Computed values

bixbyite In2O3 (Ia-3), F(O)–Zn(In) center, charge +1, spin 1/2, on the In site with 6 O at a mean 2.19 Å, about C1 symmetry, nucleus: In with 6 O at 2.12 to 2.38 Å, 2.38 Å from the atom with the most spin by PBEsol on HSE06 geometries => quadrupole coupling eQVzz/h of ¹¹⁵In -110 MHz, net spin on the atom (in its Voronoi cell) -0.001 electrons
gaseous MnCp(CO)(PF3), name: carbonyl(cyclopentadienyl)(trifluorophosphine)manganese by ωB97X-D3(BJ) (remark: a ground state's spin is unsure) => shortest Mn-C distance (center to ligand) 1.853 Å, longest Mn-C distance (center to ligand) 2.177 Å, Mn-P distance 2.119 Å, C-Mn-Cp angle 131 degrees, C-Mn-P angle 102 degrees, Cp-Mn-P angle 127 degrees
hydroxylated monoclinic HfO2(-111), with 2.3 terminal OH and 2.3 bridging OH per nm², reaction O-H* + GaMe3 → O-GaMe2* + CH4 (first ligand exchange), 1.31 nm² cell by RPBE//r2SCAN+rVV10 (remark: r2SCAN+rVV10 missed its lab check on barriers; other bonds change too) => activation barrier (from the adsorbed state) 0.27 eV, transition-state energy (relative to the separated reactants) 0.64 eV, reverse barrier (from the adsorbed products) 1.00 eV, overall barrier (largest rise from any state to a later one, desorption included) 0.64 eV
cubic Al3 As4 In1 (P-43m), Zr(Al), ordered phase of the alloy by hybrid DFT (HSE06) (remark: a further charge may be stable; this method missed its lab check) => highest stable charge 1 e, lowest stable charge 0.00 e
amorphous solid Ni36Al54N10, liquid-quenched by r2SCAN on PBEsol geometries (remark: a learned potential made the glass) => rough share of the projected density of states at the Fermi level (on Ni) 83 %, rough share of the projected density of states at the Fermi level (on Al) 14 %, rough share of the projected density of states at the Fermi level (on N) 4 %
H elimination from AlH3(N(CH3)3)* on Ru(0001) precovered by 9.8 O/nm², yielding AlH2(N(CH3)3)* + H*, 1.02 nm² surface supercell by harmonic transition-state theory on optB88-vdW//rev-vdW-DF2 (remark: the same calculation in rev-vdW-DF2 missed its lab check on clean surfaces' barriers; it may split as it lands; the layer rearranges into a higher form than its reference, and a lower one may exist; may be too fast, as any rise to the separated fragments isn't counted) => log10 of the forward rate constant in s⁻¹ (200 °C) 7.2, log10 of the forward rate constant in s⁻¹ (300 °C) 8.2, log10 of the forward rate constant in s⁻¹ (400 °C) 8.9
zinc-blende InSb, Ru(i) by r2SCAN+rVV10 (remark: the guest may have taken a host atom's site) => Bader charge of the Ru atom (defect charge +2) -0.32 e
C(CH3)CCCHCH(O) ring adsorbed on Ir(100) by RPBE//rev-vdW-DF2 (remark: the same calculation in rev-vdW-DF2 missed its lab check) => formation energy (against CH4(g), H2O(g) and H2(g)) 8.38 eV
Zn_3 cluster on TiN(111) with NH at 100% of the next-layer N sites, lowest-lying isomer found, unreacted with the support by RPBE (remark: the same calculation in r2SCAN+rVV10 missed its lab check; an idealized termination) => binding energy per atom against isolated adatoms (positive if bound) 0.04 eV, energy per atom relative to the bulk metal 0.70 eV, binding energy per atom against free atoms (positive if bound) 0.04 eV
entrance-channel complex of the protolysis RuF5(g) + (CH3)2NNH2(g) → Ru(CH3N(CH3)NH)F4(g) + HF(g), quartet spin state by PW6B95-D3(BJ)//ωB97X-D3(BJ) (remark: not checked against measurements; spin-contaminated) => enthalpy at 298 K relative to the separated reactants -179.9 kJ/mol
alpha-quartz SiO2 (P3221), C(O)–V(O) center, N↑ − N↓ equivalent to 0 μB at q = +2 and 1 μB at q = +1 by hybrid DFT (HSE06) (remark: an unsure charge correction) => transition level above valence band (+2/+1) 1.08 eV, transition level below conduction band (+2/+1) 6.75 eV
amorphous-phase InGaZnO4, reaction Zn-O + H2 → Zn-H + H-O of one molecule with one Zn-O bond, at a representative 1.99 Å Zn–O bond, attacked Zn coordinated by 4 O, leaving O by 3 Zn and 1 In at 107°, 108° and 126° to the bond by rev-vdW-DF2 on r2SCAN+rVV10 geometries (remark: not checked against measurements; a learned potential made the glass; the search is unsure in glasses with a metal) => energy of the molecule beside the bond before it reacts (relative to the free gas and the empty glass) 0.86 eV